Computed values

r2SCAN run on TiPt2Al4 (R-3m) finished: B0 = 156 GPa